Task: estimate the ωB97M-V//r²SCAN+rVV10 result for SiH2I2 adsorbed on β-Si3N4(0001) with 6.0 OH and 6.0 NH per nm² (coverage 0.67 per nm², intact) (remark: not checked against measurements; the surface is metastable, as it has a lower form).
Answer: adsorption energy, defined as E(adsorbate/surface) − E(surface) − E(free adsorbate) -0.60 eV